adsorbed CH3F on bare Ru(0001) (adsorbed without dissociation, 0.99/nm²) was studied in r2SCAN+rVV10, where its net Bader charge of the adsorbate equals -0.03 e and its Δφ upon adsorption equals -0.70 eV.
AlH2(N(CH3)3) surface species on Al/Rh-terminated RhAl(110) was studied in rev-vdW-DF2, where its net Bader charge of the adsorbate equals 0.89 e, its adsorption-induced work function change at a coverage of one adsorbate per 1.01 nm² equals -1.52 eV and its largest harmonic frequency of the adsorbed species equals 3049 cm^-1.
atomic F adsorbed on bare Ag(111) (coverage 0.87 per nm²) was studied in r2SCAN+rVV10, where its net Bader charge of the adsorbate equals -0.72 e, its Δφ upon adsorption equals 0.27 eV and its absolute net spin population of the adsorbate from Hirshfeld analysis equals 0.00 Bohr magnetons.
Rh(211) with adsorbed Rh(CO) was studied in rev-vdW-DF2, where its net Bader charge of the adsorbate equals -0.22 e, its adsorption-induced work function change at a coverage of one adsorbate per 1.07 nm² equals 0.34 eV and its largest harmonic frequency of the adsorbed species equals 1734 cm^-1.
Within rev-vdW-DF2, Ir(EtCp) adsorbed on Ir(111) is found to have a net Bader charge of the adsorbate of 0.30 e, an adsorption-induced work function change at a coverage of one adsorbate per 1.03 nm² of -1.42 eV and a largest harmonic frequency of the adsorbed species of 3156 cm^-1.
Within r2SCAN+rVV10, iPrOH adsorbed on α-quartz SiO2(0001) with 9.7 geminal silanols per nm² (adsorbed without dissociation, 0.70/nm²) is found to have a net Bader charge of the adsorbate of 0.04 e and a VL shift upon adsorption of -0.21 eV.
CH2OH adsorbed on the Mo(110) surface precovered with 2.7 × 10^14 CH2CHCH2/cm² (periodic surface cell of 1.12 square nanometres) was studied in rev-vdW-DF2, where its net Bader charge of the adsorbate equals -0.55 e, its work function shift upon adsorption equals -0.18 eV and its largest harmonic frequency of the adsorbed species equals 3527 cm^-1.
Within r2SCAN+rVV10, GaMe3 adsorbed on a free monolayer of WS2 (coverage 0.72 per nm², intact) is found to have a net Bader charge of the adsorbate of -0.02 e and a VL shift upon adsorption of 0.08 eV.
C2H4 adsorbate on a bare silicon (100) substrate, p(2×2) buckled-dimer surface (adsorbed without dissociation, 0.85/nm²) was studied in r2SCAN+rVV10, where its net Bader charge of the adsorbate equals -1.23 e and its VL shift upon adsorption equals -0.39 eV.
Within r2SCAN+rVV10, SiH3 adsorbed on hydroxylated α-Al2O3(0001), with 15.3 bridging OH per nm² (coverage 0.73 per nm², intact) is found to have a net Bader charge of the adsorbate of 0.00 e, a VL shift upon adsorption of 0.17 eV and an absolute net spin population of the adsorbate from Hirshfeld analysis of 0.92 Bohr magnetons.
Within rev-vdW-DF2, SiCl2OCH(CH3)2 on the Si-terminated C49-TiSi2(021) surface (a < c < b) is found to have a net Bader charge of the adsorbate of -0.39 e, an adsorption-induced work function change at a coverage of one adsorbate per 1.36 nm² of -0.39 eV and a largest harmonic frequency of the adsorbed species of 3032 cm^-1.
Within r2SCAN+rVV10, WF6 adsorbed on bare NiSi(010), in the setting Pnma, whose b is the shortest axis (coverage 0.89 per nm², intact) (remark: partly dissociated, with a bond stretched by over 18%; the thin slab distorts; the surface is metastable, as it has a lower form; at best metastable, as a reacted form is lower in r2SCAN+rVV10) is found to have a net Bader charge of the adsorbate of -1.50 e and a Δφ upon adsorption of 0.41 eV.
Within r2SCAN+rVV10, SiMe3(NMe2) adsorbed on bare TiN(100) (adsorbed without dissociation, 0.86/nm²) is found to have a net Bader charge of the adsorbate of -0.07 e and a Δφ upon adsorption of -0.69 eV.
SiIN(C(CH3)(NCH(CH3)2))(CH(CH3)2) on Si-terminated CoSi2(111) was studied in rev-vdW-DF2, where its net Bader charge of the adsorbate equals -0.23 e, its adsorption-induced work function change at a coverage of one adsorbate per 1.49 nm² equals -1.17 eV and its largest harmonic frequency of the adsorbed species equals 3099 cm^-1.
Within rev-vdW-DF2, SiHCl2 adsorbed on Si-terminated IrSi(011) (axes b < a < c) (remark: some starts fell apart, so it may be short-lived) is found to have a net Bader charge of the adsorbate of 0.33 e, an adsorption-induced work function change at a coverage of one adsorbate per 1.57 nm² of -0.04 eV and a largest harmonic frequency of the adsorbed species of 1524 cm^-1.
Within rev-vdW-DF2, CoH(PF3) adsorbed on Co(0001) (remark: a ligand is bound by another atom than usual; some starts fell apart, so it may be short-lived) is found to have a net Bader charge of the adsorbate of -0.20 e, an adsorption-induced work function change at a coverage of one adsorbate per 0.85 nm² of -0.27 eV and a largest harmonic frequency of the adsorbed species of 1043 cm^-1.
Within rev-vdW-DF2, W(110) with adsorbed W(CO) is found to have a net Bader charge of the adsorbate of -0.55 e, an adsorption-induced work function change at a coverage of one adsorbate per 1.14 nm² of -0.14 eV and a largest harmonic frequency of the adsorbed species of 1611 cm^-1.